## Sr15Ge16IrO48 (I-42m)
DFT (r2SCAN) results
calculated density: 6.49 g cm⁻³
signed distance to the hull of all other phases (positive above): 146 meV per atom
cohesion energy: 5.21 eV atom⁻¹

## Ca2GdO3 (P-3m1), interstitial O
DFT (r2SCAN) results
O binding energy (one added atom): 3.89 eV
relaxation volume of one O interstitial: 18.3 Å^3
net cell magnetic moment change ΔM for one added O atom: 0.32 Bohr magnetons

## ZnGeAsP (Cc)
hybrid DFT (HSE06) results
theoretical band gap: 1.63 eV

## LaNiIn (P-62m)
r2SCAN+rVV10 results
calculated density: 7.86 g cm⁻³
signed distance to the hull of all other phases (positive above): 38 meV per atom
cohesion energy: 4.43 eV atom⁻¹
electronic density of states at the Fermi level N(EF): 0.92 per eV per atom

## (110) La3Au3Bi4 surface (I-43d)
DFT (r2SCAN) results
surface energy per unit area: 0.87 J m-2

## SrCd2As2 (P-3m1)
hybrid DFT (HSE06) results
theoretical band gap: 0.93 eV

## Co23Rh24PdAs24 (Pm)
DFT (r2SCAN) results
ΔEf: -0.25 eV atom⁻¹

## Ag3Sn2Si3P6 (I-43m), neutral silver vacancy (V(Ag))
DFT (r2SCAN) results
change in net spin moment caused by a single vacancy: 0.00 Bohr magnetons